| crystal | space group | case | theory | result | lab value |
|---|---|---|---|---|---|
| magnesium oxide (MgO) | No. 221 | - | r2SCAN+rVV10 | D_calc 3.73 g/cm³; formation energy with respect to competing phases 806 meV per atom; energy of cohesion 4.55 eV/atom | MgO (Fm-3m): density 3.581 g/cm³, cohesive energy 239 kcal/mol |
| Ta₅Ga₃N | No. 193 | - | r²SCAN | D_calc 13.92 g/cm³; energy of cohesion 6.47 eV/atom; D(EF) 0.366 per eV per atom | - |
| Tb₃Be₂Ge₄ | No. 12 | - | r²SCAN | D_calc 7.75 g/cm³; formation energy with respect to competing phases 95 meV per atom; D(EF) 0.33 per eV per atom | - |
| Ni(ClO4)2 | R-3 | - | r2SCAN+U | D_calc 2.92 g/cm³; formation energy with respect to competing phases 43 meV per atom | - |
| SrMg₂N₂ | No. 164 | - | r2SCAN+rVV10 | D_calc 3.83 g/cm³; formation energy with respect to competing phases -42 meV per atom; energy of cohesion 3.96 eV/atom | - |
| Nb₂₁S₈ | No. 87 | - | r²SCAN | D_calc 7.67 g/cm³; formation energy with respect to competing phases 7 meV per atom; energy of cohesion 6.14 eV/atom; D(EF) 0.57 per eV per atom | - |
| Cu3SbSe4 | I-42m | - | r²SCAN | D_calc 5.76 g/cm³; formation energy with respect to competing phases -6 meV per atom; energy of cohesion 3.28 eV/atom; D(EF) 0.24 per eV per atom | density 6 g/cm³ (298 K, pycnometric) |
| CuMg₂AlSe₄ | No. 31 | - | r2SCAN+rVV10 | D_calc 3.99 g/cm³; formation energy with respect to competing phases 28 meV per atom; energy of cohesion 3.87 eV/atom | - |
| Mg₄Cu | No. 12 | - | OFR2 | D_calc 2.70 g/cm³ | - |
| ScNb₄C₄ | No. 12 | - | r²SCAN | D_calc 6.84 g/cm³; formation energy with respect to competing phases 22 meV per atom; energy of cohesion 7.41 eV/atom; D(EF) 0.29 per eV per atom | - |
| SrCdGe | No. 62 | - | r²SCAN | D_calc 5.89 g/cm³; formation energy with respect to competing phases -36 meV per atom; energy of cohesion 2.81 eV/atom; D(EF) 0.09 per eV per atom | - |
| BiZr4Te3 | P-6m2 | - | r²SCAN | D_calc 8.05 g/cm³; formation energy with respect to competing phases 93 meV per atom; energy of cohesion 4.79 eV/atom; D(EF) 0.46 per eV per atom | - |
| TcAl₆ | No. 63 | - | LDA | D_calc 3.96 g/cm³; formation energy with respect to competing phases 8 meV per atom; D(EF) 0.23 per eV per atom | density 3.83 g/cm³ (X-ray) |
| Tl₂Cu₂Zr₃S₈ | No. 12 | - | r²SCAN | D_calc 5.21 g/cm³; formation energy with respect to competing phases -7 meV per atom; energy of cohesion 4.82 eV/atom | - |
| Ca₂TmInSe₅ | No. 36 | - | r2SCAN+rVV10 | D_calc 5.51 g/cm³; formation energy with respect to competing phases 54 meV per atom | - |
| PrAu₂Si₂ | No. 139 | - | r²SCAN | D_calc 10.22 g/cm³; formation energy with respect to competing phases -31 meV per atom; D(EF) 0.23 per eV per atom | - |
| LiCuSe₂ | No. 14 | - | r2SCAN+rVV10 | D_calc 4.61 g/cm³; formation energy with respect to competing phases 143 meV per atom; energy of cohesion 3.27 eV/atom | - |
| CoNiGa₂ | No. 123 | no spin | r²SCAN | D_calc 9.09 g/cm³; energy of cohesion 4.02 eV/atom; D(EF) 0.414 per eV per atom | - |
| Ti₉O₂N₄ | No. 12 | - | r²SCAN | D_calc 5.09 g/cm³; formation energy with respect to competing phases 37 meV per atom; energy of cohesion 6.32 eV/atom; D(EF) 0.48 per eV per atom | - |
| Na₂Rh₁₂Sb₇ | No. 174 | - | r²SCAN | D_calc 9.42 g/cm³; formation energy with respect to competing phases -3 meV per atom; energy of cohesion 4.51 eV/atom; D(EF) 0.41 per eV per atom | - |
| calcium oxide (CaO) | - | - | r²SCAN | D_calc 3.38 g/cm³; energy of cohesion 5.68 eV/atom | density 3.3 g/cm³ (cubic, 293 K), cohesive energy 1062.5 kJ/mol (298 K, enthalpy of atomisation at 298.15 K) |
| Au₂Ga₂Te₃Se | No. 5 | - | r2SCAN+rVV10 | D_calc 7.33 g/cm³; formation energy with respect to competing phases 81 meV per atom; energy of cohesion 3.23 eV/atom | - |
| Cu10Sn3 | P63/m | - | r²SCAN | D_calc 9.13 g/cm³; formation energy with respect to competing phases 31 meV per atom; energy of cohesion 3.72 eV/atom; D(EF) 0.22 per eV per atom | Cu10Sn3 (ζ-bronze, P63): density 8.95 g/cm³ (directly measured density) |
| chalcopyrite silver gallium telluride | - | - | r2SCAN+rVV10 | D_calc 5.96 g/cm³; energy of cohesion 3.10 eV/atom | density 6.05 g/cm³ (chalcopyrite, X-ray), cohesive energy 2.81 eV per atom (heat of atomization) |